Compound, Space group, System, Theory, Remark, Result
Re, P63/mmc, "carbon diffusing interstitially, rate-limiting transition state for 3D diffusion, C adjacent to 4 Re", DFT (r2SCAN), -, vibrational energy ħω of C in the fixed host (lower of two modes across the path) 67 meV; vibrational energy ħω of C in the fixed host (higher of two modes across the path) 108 meV
reaction HCOOH* → HCO* + OH* on Rh(111) precovered with 2.5 Me-amd per nm², -, "1.57 nm² cell, Me-amd: N,N'-dimethylacetamidinate", optB88-vdW//rev-vdW-DF2, "the same calculation in rev-vdW-DF2 missed its lab check on clean surfaces' barriers; the barrier may be too high, as the path starts above the reactants' lowest state; the clean surface's value is doubtful; the clean surface's cell may differ in width", "energy of the transition state less that on the clean surface, both relative to the gas -0.16 eV"
bixbyite In2O3, -, "(Ti_{In} + V_{In}) complex, at In sites with 6 O neighbors (average 2.18 Å) and 6 O neighbors (average 2.19 Å), spin moment 1 μB in the +1 charge state and 0 μB in the 0 charge state", DFT (r2SCAN), one charge is never the lowest (negative U), mass-weighted displacement ΔQ between the charge states (+1/0) 3.39 amu^½ Å; largest displacement of an atom between the charge states (+1/0) 0.13 Å
the gas-phase protolysis B(CH3)2(OCH3) + CH3OH → B(CH3)(OCH3)2 + CH4, -, -, ωB97X-D3(BJ), -, reaction entropy at 298 K and 1 bar -30.8 J/(mol K); zero-point contribution to the reaction enthalpy 0.3 kJ/mol